{"compound": "orthorhombic ordered SrZr0.5Ti0.5O3", "space_group": "#25", "system": "at 6 GPa", "method": "r2SCAN meta-GGA", "me* [mₑ]": 1.23}
{"compound": "monoclinic ordered AlP0.2As0.4Sb0.4", "space_group": "#8", "method": "DFT-LDA", "me* [mₑ]": 0.35}